Computed values

[ωB97M-V//ωB97X-D3(BJ)] gaseous Mo(cod), name: (1,5-cyclooctadiene)molybdenum (remark: not checked against measurements): vertical ionization energy = 6.17 eV
[PBEsol ΔSCF on r²SCAN+rVV10 geometries] (0001) surface of β-Si3N4 with NH2 and NH coverages of 6.0 and 6.0 nm⁻², C atom (in C4H12HfN2; bonded to 3 H and N; one of 4 alike) of the adsorbed product of the step N-H* + N-Hf(NMe2)3* → (N)2Hf(NMe2)2* + HNMe2 (earlier: Hf(NMe2)4 binds at N-H and loses NMe2 as HNMe2), adsorbate coverage of 0.67 per nm² (remark: its lab check passed, but had no case like this; the product may have lower forms): core-level C 1s binding energy (from the vacuum level of the adsorbate-free surface, calibrated to one measured line) = 289.73 eV
[scalar-relativistic r²SCAN] single gas-phase pair of neutral Be and Bi atoms, lowest-energy spin-unrestricted solution found: net number of unpaired spins (1 Å apart) = 1, net number of unpaired spins (1.1 Å apart) = 1, net number of unpaired spins (1.2 Å apart) = 1, net number of unpaired spins (1.3 Å apart) = 1, net number of unpaired spins (1.4 Å apart) = 1, net number of unpaired spins (1.5 Å apart) = 1
[optB88-vdW//rev-vdW-DF2] MoOCl4 adsorbate on Mo(110) (remark: the same calculation in rev-vdW-DF2 missed its lab check on binding energies; some starts fell apart, so it may be short-lived): harmonic free energy of adsorption at 10 Pa (200 °C) = -4.63 eV, harmonic free energy of adsorption at 10 Pa (300 °C) = -4.36 eV, harmonic free energy of adsorption at 10 Pa (400 °C) = -4.09 eV
[LAK on r²SCAN geometries] amorphous multicomponent oxide with In, Ga and Zn cations in a mole ratio of 1:1:4, O atom (neighbours Ga at 1.85 Å (which has 4 O), Zn at 1.96 Å (3 O), Zn at 1.99 Å (3 O), Zn at 1.99 Å (4 O); 2.73 Å from the defect) at an O vacancy holding one H (charge +1; as H on metal; the missing O was bonded to 1 Ga and 3 Zn; nearest metals Ga at 1.7 Å, Zn at 1.9 Å, Zn at 2.5 Å, Zn at 2.6 Å and Zn at 3.2 Å) (remark: such values missed their lab check; a learned potential made the glass; includes a lasting rearrangement of the glass): quadrupole coupling C_Q of ¹⁷O = -2.02 MHz, field-gradient asymmetry η = 0.47
[DFT-r2SCAN] c-boron arsenide, C at an interstitial site (C_i), net charge: +1, unpaired electrons: 1: distance from C to B (the nearest B) = 1.43 Å, stretching force constant between C and B (the nearest B) = 33.1 eV/Å², distance from C to As (the 2 nearest As) = 1.89 Å, stretching force constant between C and As (the 2 nearest As) = 13.9 eV/Å²
[DFT-r2SCAN] hexagonal ZnO (zinc oxide) in P63mc, aluminum on a zinc site at an I1-type (0001) stacking fault, in the q = +1 charge state: Bader charge of Al (on the site nearest the fault plane) = 2.56 e, distance from Al to its nearest atom (on the site nearest the fault plane) = 1.793 Å, Bader charge of Al (far from the fault) = 2.56 e, distance from Al to its nearest atom (far from the fault) = 1.792 Å
[DFT-HSE06] diamond cubic Si in Fd-3m, Pt on Si's site, charge -1, spin 1/2, about C1 symmetry, nucleus: Si with 4 Si at 2.34 to 2.36 Å, 3.86 Å from the atom with the most spin (remark: not the lowest state that a search found; the ground state is unsure; the isotropic part lacks core polarization): isotropic ²⁹Si hyperfine coupling a = -34.2 MHz, axial ²⁹Si hyperfine coupling b (A∥ = a + 2b) = -4.08 MHz
[PBE0-D3(BJ) on r²SCAN+rVV10 geometries] hydrogenated amorphous silicon carbide (SiC:H) with 42% H (modelled as Si40C44H60), reaction Si-CH3 + H2O → Si-OH + CH4 of one molecule with one Si-CH3 bond, at one 1.89 Å bond picked as typical, with the attacked Si bonded to 4 C, and the leaving C to 3 H and 1 Si at angles of 104°, 109° and 122° to the bond (remark: not checked against measurements; the glass is a bond-switching model): energy of the molecule beside the bond before it reacts (relative to the free gas and the empty glass) = -0.37 eV
[ωB97M-V/SMD//B3LYP-D4 with no outer waters] aqueous [Cd(NO3)2(H2O)4], pentagonal bipyramidal, singlet, ligand bound by 3 O; ligand, in any protonation state: nitrate: lowest Wiberg bond order from Cd to the ligand's O = 0.06, highest Wiberg bond order from Cd to the ligand's O = 0.08, lowest Wiberg bond order from Cd to water = 0.10, highest Wiberg bond order from Cd to water = 0.11
[PBE0-D3(BJ) on r²SCAN+rVV10 geometries] amorphous organosilicate dielectric (SiCOH) averaging 0.67 methyl groups per silicon atom (simulated as Si27C18O45H54), one Ne atom, lowest-energy solute site in one amorphous cell, centred 2.87 Å from the nearest atom of the solute-free host, minimum solute–host separation r(Ne–H) = 2.90 Å (remark: not checked against measurements; the glass is a bond-switching model): solution energy (from the free gas, negative if bound) = -0.10 eV
[rev-vdW-DF2] bond scission of adsorbed CNH that gives CN* and H* on iridium (111) (remark: not checked against measurements): reaction energy (each species adsorbed separately) = 0.43 eV
[DFT-r2SCAN] amorphous InGaZnO4 of low density (4.75 g/cm³), O atom (neighbours Ga at 1.81 Å (which has 3 O), Ga at 1.91 Å (4 O), In at 2.22 Å (5 O); 3.14 Å from the defect) at an O vacancy (charge +2; the missing O was bonded to 1 In and 1 Ga; nearest metals In at 2.4 Å, Ga at 2.5 Å, In at 3.0 Å, Ga at 3.3 Å and Zn at 3.3 Å) (remark: such values missed their lab check; a learned potential made the glass; includes a lasting rearrangement of the glass): quadrupole coupling C_Q of ¹⁷O = 5.02 MHz, field-gradient asymmetry η = 0.52
[DFT-PBEsol] OH-terminated amorphous SiO2 (4.1 OH nm⁻²), band of the bend of OH bonded to Si (mixed with the Si-O stretch of OH bonded to Si; motion of the slab's own bonds; the lower in wavenumber of 2 such; one mode per cell) at the reacting site before the step O-H* + O-SiH3* → (O)2SiH2* + H2 (earlier: SiH3(NiPr2) binds at O-H and loses NiPr2 as HNiPr2), cell area 1.5 nm² (remark: such values missed their lab check in r2SCAN+rVV10; one small patch, and a learned potential made the glass): harmonic wavenumber = 1051 cm-1
[ωB97M-V/C-PCM//B3LYP-D4] formation of Si(OH)4 and SiH3(CH2SiH3) from H2O and Si(OH)3(CH(SiH3)2) in an aqueous medium, undissociated solutes at 1 mol L⁻¹ in pure water, no explicit solvent molecules (remark: checked against only a few measurements): Gibbs energy of reaction at 25 °C = -95.3 kJ/mol
[PBE0-D3(BJ)//ωB97X-D3(BJ)] appearance of Cl⁺ from gaseous BOCl2 under electron impact (co-products: BOCl + 2 e⁻) (remark: not checked against measurements): thermochemical threshold energy at 0 K = 14.27 eV
[r²SCAN on HSE06 geometries] baddeleyite-type hafnium oxide, O interstitial (O_i), charge -1, spin 1/2, about C1 symmetry, nucleus: Hf with 8 O at 2.06 to 2.31 Å, 2.1 Å from the atom with the most spin (remark: this charge is never the stable one; the isotropic part lacks core polarization): isotropic ¹⁷⁷Hf hyperfine coupling a = -25.3 MHz, axial ¹⁷⁷Hf hyperfine coupling b (A∥ = a + 2b) = -0.58 MHz
[rev-vdW-DF2] clean Si0.5Ge0.5(001)-2×1, band of the antisymmetric Si-Cl stretch of Cl bonded to Si (one mode per cell) at the reacting site after the step SiH2Cl2(g) → SiHCl2* + H* (at the two atoms of one dimer (bare Si and bare Si)), 2.5 nm² cell (remark: not checked against measurements; the product may have lower forms): infrared intensity (per cell, field normal to the surface) = 3.9 km/mol
[B3LYP-D4/C-PCM with 12 explicit outer waters] [Mn(OH)2(H2O)4]⁰(aq), total spin 5/2 in an octahedral environment: mean bond length from Mn to hydroxide = 2.125 Å, mean bond length from Mn to water = 2.298 Å, mean number of hydrogen bonds donated to the outer waters = 8.5, mean number of hydrogen bonds accepted from the outer waters = 5.5
[DFT-r2SCAN] rhombohedral LiNbO3 (lithium niobate) in R3c, LiNbO3-type, (0001)[1-100] shear, other stress components relaxed (remark: not checked against measurements): engineering shear strain at the peak stress = 15.8 %
[rev-vdW-DF2] SiH3 adsorbed on Ni-terminated δ-Ni2Si(100) (axes b < a < c) precovered with 1.9 (EtCp) per nm², surface cell area 1.57 nm² (remark: this method missed its lab check on clean surfaces): formation energy (against SiH4(g) and H2(g)) = -1.03 eV
[scalar-relativistic ωB97M-V] an isolated pair of neutral Rb and Nb atoms, lowest electronic state found, relative to the separate atoms (remark: not checked against measurements): interaction energy (1.3 Å apart) = 60.06 eV, interaction energy (1.4 Å apart) = 40.40 eV, interaction energy (1.5 Å apart) = 27.24 eV, interaction energy (1.6 Å apart) = 18.30 eV, interaction energy (1.8 Å apart) = 8.055 eV, interaction energy (2 Å apart) = 3.392 eV
[ωB97M-V/SMD//B3LYP-D4 with no outer waters] aqueous [Mn(SO4)(H2O)5], octahedral, sextet, ligand bound by 1 sulfuryl O; ligand, in any protonation state: sulfate: Wiberg bond order from Mn to the ligand's sulfuryl O = 0.20, lowest Wiberg bond order from Mn to water = 0.14, highest Wiberg bond order from Mn to water = 0.15
[HSE06 on r²SCAN+rVV10 geometries] m-ZrO2 (space group P21/c) with substitutional La at 6.25% and Al at 6.25% of cation sites plus charge-compensating vacancies at 3.12% of O sites, zero pressure, one Zr28La2Al2O62 SQS (remark: not checked against measurements; the polar phase is strongly distorted): energy relative to the polar Pca21 phase = -32.2 meV per formula unit